First-principles data

At the DFT-r2SCAN level, the (100) surface of Ti3ZnO (Pm-3m) shows a surface energy per unit area of 1.6 J/m2.
At the DFT-r2SCAN level, the (100) surface of NaSrTa2O6F (Imma) shows a surface energy per unit area of 1.2 J/m2.
At the r2SCAN+rVV10 level, an ordered Bi2Te2.5S0.5(10-17) slab (R-3m, no. 166) shows a surface energy per unit area of 0.5 J/m2.
At the DFT-r2SCAN level, a Ge1 O5 Sr3(211) slab (I4cm, no. 108) (remark: perhaps lowered by a distortion) shows a surface energy per unit area of 1.1 J/m2.
According to DFT-PBEsol, the (100) surface of strontium cerate (SrCeO3) (Pnma, no. 62) has a surface energy per unit area of 0.9 J/m2.
At the r2SCAN+rVV10 level, an As1 B1 O3 Sr3(11-24) slab (P6_3/mmc, no. 194) shows a surface energy per unit area of 1.1 J/m2.
At the DFT-r2SCAN level, the (100) surface of Mg2Cd3Se5 (Cmc21) shows a surface energy per unit area of 0.3 J/m2.
According to r2SCAN+rVV10, a W7 Zr1(100) slab (P4/mmm, no. 123) has a surface energy per unit area of 3.5 J/m2.
At the DFT-r2SCAN level, a Ga1 I3 Rb1(011) slab (P2_1/c, no. 14) shows a surface energy per unit area of 0.1 J/m2.
At the DFT-r2SCAN level, the (013) surface of TaFeGe (Pnma) shows a surface energy per unit area of 2.1 J/m2.
At the DFT-r2SCAN level, a β-NaFeO2-type zinc germanium nitride(210) slab shows a surface energy per unit area of 1.9 J/m2.
According to DFT-r2SCAN, a Be2 Mg1 N2(10-11) slab (P-3m1, no. 164) has a surface energy per unit area of 1.2 J/m2.
According to DFT-r2SCAN, the (110) surface of Ga4GeS4 (Pa-3) has a surface energy per unit area of 0.8 J/m2.
At the r2SCAN+rVV10 level, a tetragonal calcium tungstate(001) slab shows a surface energy per unit area of 0.8 J/m2.
At the r2SCAN+rVV10 level, the (101) surface of potassium manganese chloride (KMnCl3) (Pnma, no. 62) shows a surface energy per unit area of 0.3 J/m2.
According to DFT-r2SCAN, a Fe8 Ga2 Ge1(51-1) slab (C2/m, no. 12) has a surface energy per unit area of 1.8 J/m2.